ZrCl (#186)
functional: DFT (LDA)
density of states at the Fermi level: 1.187 states/eV per atom
mean Fermi velocity: 2.779 10⁵ m/s
energy relative to the R-3m structure: 385.4 meV/atom

GaSbP2 (#115), at 1.5 GPa
functional: WC
density of states at the Fermi level: 0.484 states/eV per atom
mean Fermi velocity: 5.617 10⁵ m/s

hcp Al (P63/mmc)
functional: DFT (LDA)
density of states at the Fermi level: 0.415 states/eV per atom
energy relative to the fcc structure: 34.98 meV/atom

Ni4SiGe3 (R3)
functional: DFT-PBE
density of states at the Fermi level: 0.323 states/eV per atom

W2AlN (P63/mmc)
functional: DFT-r2SCAN
density of states at the Fermi level: 0.407 states/eV per atom

BaGe (#63), +2% uniaxial strain along [001], other dimensions held
functional: DFT-PBE
density of states at the Fermi level: 0.313 states/eV per atom
uniaxial stress, positive in tension: 1.156 GPa

TaWAl (#187)
functional: DFT-PBE
density of states at the Fermi level: 0.611 states/eV per atom
mean Fermi velocity: 4.786 10⁵ m/s

CsCl-type VMn, -3% biaxial strain in the (001) plane
functional: DFT-PBEsol
density of states at the Fermi level: 0.340 states/eV per atom
mean Fermi velocity: 5.448 10⁵ m/s
energy relative to the unstrained cell: 41.44 meV/atom
mean in-plane stress, positive in tension: -19.62 GPa

Au (Im-3m)
functional: DFT-PBE
density of states at the Fermi level: 0.301 states/eV per atom
mean Fermi velocity: 13.70 10⁵ m/s
elastic constant C11: 130.7 GPa
elastic constant C12: 140.4 GPa
elastic constant C44: 55.25 GPa

LaCoO3 (#74), spins ferromagnetic
functional: DFT-PBE
density of states at the Fermi level: 0.799 states/eV per atom
spin polarisation near the Fermi level: -72.82 %
largest spin moment on one atom: 1.167 μB

Ti2AgCu (#99), +1.5% biaxial strain in the (001) plane, other dimensions held
functional: DFT-PBEsol
density of states at the Fermi level: 0.636 states/eV per atom
mean Fermi velocity: 3.599 10⁵ m/s

MnPdPtNi (Pmmm)
functional: DFT-PBE
density of states at the Fermi level: 0.809 states/eV per atom
mean Fermi velocity: 3.490 10⁵ m/s
spin polarisation near the Fermi level: -12.52 %
largest spin moment on one atom: 3.651 μB

CoB (#63)
functional: rev-vdW-DF2
density of states at the Fermi level: 0.346 states/eV per atom
mean Fermi velocity: 3.186 10⁵ m/s

CuZnSn2O6 (#146), at 16 GPa
functional: PBE+D3
density of states at the Fermi level: 0.456 states/eV per atom
spin polarisation near the Fermi level: -100 %
largest spin moment on one atom: 0.636 μB

GaAs (#194)
functional: revTPSS
density of states at the Fermi level: 0.398 states/eV per atom
mean Fermi velocity: 8.695 10⁵ m/s
energy relative to the zinc blende structure: 271.5 meV/atom

InBi (#59)
functional: DFT-PBEsol
density of states at the Fermi level: 0.439 states/eV per atom
mean Fermi velocity: 10.49 10⁵ m/s